Calculated properties

RPBE predicts that C impurity on an interstitial site at the 35.4° Σ27 (1 -4 1)/(-11 -4 5) asymmetric boundary in bcc W (MLFF-screened site, rank 41 out of 77 counting from the most stable, areal solute concentration 0.78 atoms/nm²) (remark: not checked against measurements) has a segregation energy from its most stable site in bulk W (negative if bound) of -0.93 eV.